Ag1 Ir2 Sn2 [P-3m1, no. 164]; GGA-PBEsol; heat of formation: -0.04 eV/atom
Hf1 Ru3 Sc2 [P4/mmm, no. 123]; AM05 (remark: doubtful: it includes the strain energy of another functional's geometry); heat of formation: -0.58 eV/atom
InAl4BAs6 [P3m1]; r²SCAN; heat of formation: -0.36 eV/atom
Ga1 N1 Sc1 Y2 [P4/mmm, no. 123]; PET-MAD-S 1.6 (machine-learned potential); heat of formation: -1.20 eV/atom
Hf2Pt2ZnHg [C2/m]; r²SCAN; heat of formation: -0.80 eV/atom
Ni1 Pd1 V4 [Cmmm, no. 65]; HSE06; heat of formation: -0.16 eV/atom
Pt1 Sb1 Te1 [Pmn21, no. 31]; r²SCAN; heat of formation: -0.42 eV/atom
Ga1 Hf4 N2 Zn1 [P-6m2, no. 187]; WC; heat of formation: -1.26 eV/atom
NaZnSb [F-43m]; r²SCAN; heat of formation: -0.29 eV/atom
Pd3Al [I4/mcm]; BEEF-vdW; heat of formation: -0.62 eV/atom
Nb2 Ta1 [Cmcm, no. 63]; PET-MAD-S 1.6 (machine-learned potential); heat of formation: 0.00 eV/atom
Cu3 Ni1 [P4/mmm, no. 123]; GGA-PBEsol; heat of formation: 0.01 eV/atom
Ca6 S2 Se3 [C2/m, no. 12]; LDA (remark: doubtful: it includes the strain energy of another functional's geometry); heat of formation: -1.93 eV/atom
Cl2 Hg3 Te2 [I213, no. 199]; mBEEF; heat of formation: -0.54 eV/atom
In1 Nb1 O4 [Cmmm, no. 65]; HSE06; heat of formation: -2.27 eV/atom
Ge1 P2 Pb1 [I-42d, no. 122]; r²SCAN; heat of formation: 0.07 eV/atom
β-Ga2Se3 [Cc, no. 9]; r²SCAN; heat of formation: -0.70 eV/atom [expt.: Ga2Se3 (phase not stated): formation enthalpy = -406 kJ/mol, or -0.841 eV/atom (298 K, emf cell)]
TiNb3Cu2Al6 [R3m]; r²SCAN; heat of formation: -0.47 eV/atom
Hg4 Mg2 S3 Se3 [P1, no. 1]; WC; heat of formation: -0.65 eV/atom
Nb1 Ni1 Si2 [P4/nmm, no. 129]; HSE06; heat of formation: -0.65 eV/atom
Au9 Hf1 Nb2 [P-3m1, no. 164]; rVV10 (remark: doubtful: it includes the strain energy of another functional's geometry); heat of formation: 0.11 eV/atom
C1 Mo2 N2 Zr1 [I4mm, no. 107]; rMS-RPBEl (remark: doubtful: it includes the strain energy of another functional's geometry); heat of formation: -0.44 eV/atom
SrCaNi2C2 [Fmmm]; PET-OMat-S (machine-learned potential); heat of formation: 0.05 eV/atom
Cl4 F4 K3 Rb1 [Amm2, no. 38]; PET-MAD-S 1.6 (machine-learned potential); heat of formation: -2.03 eV/atom
BeZn2SeTeS [Cm]; optB88-vdW (remark: doubtful: it includes the strain energy of another functional's geometry); heat of formation: -0.69 eV/atom
LiScRhSb [F-43m]; r²SCAN; heat of formation: -0.95 eV/atom
Ag2 Ge1 Hg1 Se4 [I-42m, no. 121]; HSE06; heat of formation: -0.14 eV/atom
Ga2 Pb1 Te4 [Cccm, no. 66]; MS0; heat of formation: -0.30 eV/atom
Pd1 Pt1 Ti2 [Cmmm, no. 65]; optB88-vdW (remark: doubtful: it includes the strain energy of another functional's geometry); heat of formation: -0.75 eV/atom
Al1 B1 Ga2 P4 [Amm2, no. 38]; LDA (remark: doubtful: it includes the strain energy of another functional's geometry); heat of formation: -0.27 eV/atom
Gd3 Hf1 O1 [P-4m2, no. 115]; HSE06 (remark: doubtful: the cells may be in different spin or electronic states, so their differences needn't come from the stated change); heat of formation: -0.97 eV/atom
Al1 Ni1 Zr1 [P63/mmc, no. 194]; GGA-PBEsol; heat of formation: -0.57 eV/atom